Ba2SeH2 in No. 139 by SCAN0 -> calculated E_g^dir 3.912 eV
Be4S3O in No. 215 by DFT-HSE06 -> calculated E_g^dir 3.506 eV
ordered KTa0.5Nb0.5O3 in No. 44, -1% biaxial strain in the (010) plane by DFT-HSE06 (remark: doubtful: the cell's symmetry or starting geometry may have kept it from a lower structure) -> calculated E_g^dir 3.145 eV
HgGa4As4S in No. 160 by HISS -> calculated E_g^dir 1.571 eV, hole eff. mass (directional harmonic avg.) 0.171 m_0